Task: estimate the r2SCAN meta-GGA result for a free-standing [21̄1̄0] nanowire (d = 0.74 nm) of rhenium (Re) (P6₃/mmc, #194) (8-atom repeat unit, axial transport at 300 K) (remark: not checked against measurements; partly reconstructed from the ideal cut).
Answer: ballistic conductance 6.86 G₀, ballistic conductance per cross-sectional area 1.25 ×10¹⁵ S/m², ratio to the bulk's ballistic conductance per area 1.12 and ratio to the bulk's conductivity (at the same constant relaxation time) 1.14